Formula & Symmetry & Theory & Refractive index perpendicular to the c axis at 589 nm & Index of refraction along c at a wavelength of 589 nm \\
\hline
trigonal AcSc(PO$_4$)$_2$ & #164 & r2SCAN shifted to the HSE06 gap & 1.70 & 1.74 \\